First-principles data

HSEsol gives an ultrathin sheet of ZrNCl (No. 166) (layer count 1) an ionization energy of 7.40 eV.

LDA predicts that ordered Zr0.2Ti0.8N (No. 166) (remark: doubtful: it includes the strain energy of another functional's geometry) has a formation energy of -2.14 eV/atom.

PBEsol gives V_Ag^{0} in CoAgAs4 (No. 14) (24-atom cell, chemical potentials of the pure elements) (remark: doubtful: it includes the strain energy of another functional's geometry) a formation energy of 0.09 eV.

PBE predicts that GeSi5P4N4 (No. 6) has a volume of 15.6 Å³/atom.

PBEsol predicts that the (11-20) surface of AlBNSb (R3m) (5.1 Å film) has a surface energy of 0.72 J/m2.

r2SCAN predicts that Ge_As (site 1 of 4) in Ga2NAs (No. 156) (x_Ge = 8.33%) has a density of states within about 0.4 eV of the Fermi level of 0.109 states/eV per atom.

PBEsol gives monoclinic WP2 a density of states within about 0.2 eV of the Fermi level of 0.270 states/eV per atom.

PBE gives β-Ge3N4(0001) surface (7.7 Å thin film) an ionization energy of 6.03 eV.

MACE-MPA-0 (machine-learned potential) gives Sc2TaNbO8 (No. 21) (remark: doubtful: the cell and its end members may not have kept one structure) an energy of mixing from ScTaO4 and ScNbO4 in the I-4m2 structure of -1.338 meV/atom.

LDA predicts that As_Te (site 1 of 5) in BiSb3STe5 (No. 160) (1 in every 20 substituted) (remark: doubtful: it includes the strain energy of another functional's geometry) has a substitution energy of 0.64 eV.

In the lab, CoFe (Pm-3m) shows a = 2.86 Å (wairauite) and a density of 8.23 g/cm³ (wairauite, calculated from X-ray cell). PBEsol gives B2 CoFe (Pm-3m) a lattice constant a of 2.810 Å, a density of 8.594 g/cm³, a mean distance to the nearest neighbour of 2.433 Å and a shortest distance between two atoms of 2.433 Å.

PBE gives In_i^{0} in ordered In0.8Ga0.2As (No. 8) (30-atom host supercell) a largest shift of a host atom of 0.179 Å.